r2SCAN meta-GGA gives BiOCl (bismuthyl chloride) (P4/ncc, tetragonal) a formation enthalpy of -1.40 eV per atom. When BiOCl (P4/nmm) is measured, the formation enthalpy is -371 kJ/mol (298 K).